Simulation summary

1. Pb2SBr2 (space group R-3m, No. 166): LDA (remark: doubtful: it includes the strain energy of another functional's geometry) formation enthalpy -0.91 eV per atom
2. ordered In2.5Ga0.5Se4 (space group I-4, No. 82): MACE-MPA-0 (machine-learned potential) formation enthalpy -0.49 eV per atom
3. Rb2TlScCl6 (space group P4/mmm, No. 123): PBEsol formation enthalpy -1.72 eV per atom
4. Zn3SeTe2 (space group C2/c, No. 15): r2SCAN formation enthalpy -0.33 eV per atom
5. HfMo2Se4Te2 (space group Cm): r2SCAN+rVV10 formation enthalpy -0.71 eV per atom
6. BaPbHgO2I2 (space group Cm, No. 8): r2SCAN formation enthalpy -1.53 eV per atom
7. Si5Se6 (space group C2/m, No. 12): PBEsol formation enthalpy -0.11 eV per atom
8. cubic perovskite lead zirconate: PBEsol formation enthalpy -2.52 eV per atom
9. La4Al3InO12 (space group P-1): r2SCAN formation enthalpy -3.44 eV per atom
10. Rh2CuAl4 (space group R-3m, No. 166): vdW-DF (remark: doubtful: it includes the strain energy of another functional's geometry) formation enthalpy -0.70 eV per atom
11. Zr6CuBi2 (space group P-62m, No. 189): PBEsol formation enthalpy -0.35 eV per atom
12. Cu2SiSe3 (space group Cc): PET-OMAD-S (machine-learned potential) formation enthalpy -0.28 eV per atom